Simulation summary

## Li2MoCl6 [R-3]
r2SCAN+U+rVV10 results
ΔE_f: -1.52 eV atom⁻¹